Computed values

With DFT (PBEsol), we obtain for Al4Cd3Ag5 (No. 187) an average volume per atom of 17.2 Å3/atom.